DFT results

CN (space group Pnnm), As substituting for C, 1 in 16 by HISS (remark: doubtful) → calculated largest Eg near the Fermi energy 2.306 eV
AgCd2AlTe4 (space group I-42m), Co substituting for Al, 1 in 4 by DD-RSH-CAM → calculated largest Eg near the Fermi energy 1.572 eV, calculated energy gap between occupied and unoccupied states 0.000 eV, net spin magnetic moment per cell 2 μB, largest single-site spin moment (m_max) 2.700 μB
Ca₃NSb (space group P6₃/mmc) by SCAN0 → calculated largest Eg near the Fermi energy 2.048 eV, calculated energy gap between occupied and unoccupied states 2.048 eV
MgTeMoO₆, freestanding sheet by HSE06 → calculated largest Eg near the Fermi energy 4.356 eV, calculated energy gap between occupied and unoccupied states 4.356 eV
CuNa₂CsO₂ (space group I4/mmm), neutral Cs vacancy, supercell size: 30 atoms by DD-RSH-CAM → calculated largest Eg near the Fermi energy 3.504 eV, calculated energy gap between occupied and unoccupied states 0.000 eV, net spin magnetic moment per cell 1 μB, largest single-site spin moment (m_max) 0.132 μB
WBaN₃ (space group P1), neutral Ba vacancy (site 1 of 2), supercell size: 30 atoms by HSE06 (remark: doubtful) → calculated largest Eg near the Fermi energy 1.233 eV
TlAlI4 (space group P21/c) by DD-RSH-CAM → calculated largest Eg near the Fermi energy 5.420 eV, calculated energy gap between occupied and unoccupied states 5.420 eV
Pt₃VS₂Se₆, freestanding sheet by HSE06 → calculated largest Eg near the Fermi energy 1.100 eV, calculated energy gap between occupied and unoccupied states 1.100 eV, largest single-site spin moment (m_max) 1.260 μB
CuAgBa₂Te₂F₂ (space group P-4m2), neutral Ag vacancy, supercell size: 32 atoms by HSE06 → calculated largest Eg near the Fermi energy 2.332 eV, calculated energy gap between occupied and unoccupied states 0.000 eV
stibnite Sb2S3 (space group Pnma), Mo substituting for Sb (5-fold site), 1 in 16 by r²SCAN50 → calculated largest Eg near the Fermi energy 3.572 eV, calculated energy gap between occupied and unoccupied states 3.572 eV, net spin magnetic moment per cell 3 μB, largest single-site spin moment (m_max) 2.211 μB; vs experiment: undoped Sb2S3 (antimonite, Pnma): band gap 1.7 eV
α-RbN₃ (space group I4/mcm), substitutional Na on the Rb site, 1-in-8 replacement by DD-RSH-CAM → calculated largest Eg near the Fermi energy 7.630 eV, calculated energy gap between occupied and unoccupied states 7.630 eV
AsNbO₄ (space group P-1) by HSE06 → calculated largest Eg near the Fermi energy 3.806 eV, calculated energy gap between occupied and unoccupied states 3.806 eV
In₆TeS₂Se₃, substitutional Cl on the Se site (site 1 of 3) in a sheet, 11.1% Cl-doped by HSE06 (remark: doubtful: the k-mesh, or the interpolation on it, may be too coarse) → calculated largest Eg near the Fermi energy 2.005 eV
SnGeTe2 (space group Pm) by HSE06 → calculated largest Eg near the Fermi energy 0.461 eV, calculated energy gap between occupied and unoccupied states 0.461 eV
Zn₄Mg₃O₇ (space group C2/m), neutral Zn vacancy (site 1 of 2), supercell size: 42 atoms by mBEEF → calculated largest Eg near the Fermi energy 3.124 eV, calculated energy gap between occupied and unoccupied states 0.000 eV
beta-TaNO, substitutional Ca on the Ta site, 1-in-8 replacement by r2SCAN (remark: doubtful: the cells may be in different spin or electronic states, so their differences needn't come from the stated change) → calculated largest Eg near the Fermi energy 1.652 eV, calculated energy gap between occupied and unoccupied states 0.000 eV; vs experiment: undoped TaNO (P21/c): band gap 2.5 eV
Pb₄S₂SeTe (space group Pm), neutral S-on-Se antisite, supercell size: 32 atoms by HSE12s → calculated largest Eg near the Fermi energy 0.573 eV, calculated energy gap between occupied and unoccupied states 0.573 eV
Zn₃Cd₂SSe₄ (space group C2) by PBEsol → calculated largest Eg near the Fermi energy 0.976 eV, calculated energy gap between occupied and unoccupied states 0.976 eV
CdZn5O6 (space group P31m) by vdW-DF-cx → calculated largest Eg near the Fermi energy 0.571 eV, calculated energy gap between occupied and unoccupied states 0.571 eV
NiC2O4 (space group P21/c), Cu substituting for Ni, 1 in 4 by B1WC (remark: not the ground state) → calculated largest Eg near the Fermi energy 2.189 eV, calculated energy gap between occupied and unoccupied states 2.189 eV, net spin magnetic moment per cell 7 μB, largest single-site spin moment (m_max) 1.719 μB
Li₂SO₄ (space group Cmcm), neutral Li-on-S antisite, supercell size: 42 atoms by LDA → calculated largest Eg near the Fermi energy 3.961 eV, calculated energy gap between occupied and unoccupied states 0.713 eV
monoclinic WZnO₄, substitutional Mn on the W site, 1-in-4 replacement by r2SCAN (remark: doubtful) → calculated largest Eg near the Fermi energy 0.663 eV
Sn₂Ge₃Si₇ (space group Pm), neutral Si-on-Sn antisite (next to 4 Si), supercell size: 24 atoms by r2SCAN → calculated largest Eg near the Fermi energy 0.562 eV, calculated energy gap between occupied and unoccupied states 0.562 eV
BiKO₂ (space group C2/c), substitutional Si on the Bi site, 1-in-8 replacement by HSE06 (remark: doubtful: a hybrid seldom loses a moment, so this one has probably kept a false state from its start) → calculated largest Eg near the Fermi energy 2.619 eV, calculated energy gap between occupied and unoccupied states 0.000 eV, net spin magnetic moment per cell 0.000 μB, largest single-site spin moment (m_max) 0.000 μB